Calculated properties

crystal, space group, system, method, result
Pd5GaP, P4/mmm, -, DFT-r2SCAN, cell volume per atom 15 Å3/atom
BaZn2Si2O7, Cmcm, -, DFT-r2SCAN, crystallographic density D_x 4.31 g/cm^3; energy relative to competing phases -3 meV atom⁻¹; crystal binding energy relative to isolated atoms 5.53 eV atom⁻¹
Co2AlSi2, "P-3m1, trigonal", -, DFT-r2SCAN, crystallographic density D_x 5.55 g/cm^3; crystal binding energy relative to isolated atoms 4.93 eV atom⁻¹; N(E_F) 0.28 per eV per atom
Ti2Sn3, Cmce, -, DFT-r2SCAN, magnetization M 0.0 μB/atom
TlAlS2, "C2/c, monoclinic", -, DFT-HSE06, computed direct gap E_g^dir 2.55 eV
AlB2-type thorium disilicide, -, (10-11) slab, DFT-PBE, E_surf 0.9 J m⁻²
Lu3InTe5, "P21/m, monoclinic", (001) slab, r²SCAN+rVV10, VBM depth below vacuum 4.3 eV
CaPt3S4, "Pm-3n, cubic", -, r²SCAN+rVV10, magnetization M 0.0 μB/atom